Computed values

With transition-state theory on r2SCAN+rVV10 (no better than guessing on published processes), we obtain for the initial uptake of RuO4 after the inhibitor 1,2,4-triazole (100 Pa; a full layer wherever it stays) on bare Cu(111) versus methylated amorphous SiO2 (a model of SiOCH), with 2.8 Si-CH3 and 1.4 OH per nm² (precursor at 10 Pa) (remark: this method missed its lab check on sticking probabilities; first steps on ideal surfaces, not a film's selectivity; one patch of a glass that a learned potential made; the slab may have a lower form; this approach missed its lab check on selectivity; uptake on Cu(111) is rough; uptake on SiOCH may be too low) a log10 of the uptake rate ratio of Cu(111) to SiOCH at 150 °C of 11.2, a log10 of the uptake rate ratio of Cu(111) to SiOCH at 250 °C of 9.2 and a log10 of the uptake rate ratio of Cu(111) to SiOCH at 350 °C of 7.8.